| Formula | System | Functional | Remark | A_iso(⁶⁹Ga) [MHz] | ⁶⁹Ga anisotropic hyperfine parameter b (A∥ = a + 2b) [MHz] |
|---|---|---|---|---|---|
| gallium nitride | Mn_Ga-Sc_Ga associate, charge +1, spin 3/2, about Cs symmetry, nucleus: Ga with 4 N at 1.93 to 1.98 Å, 3.25 Å from the atom with the most spin, mean of 2 alike | HSE06 | the isotropic part lacks core polarization | 10.7 | 0.63 |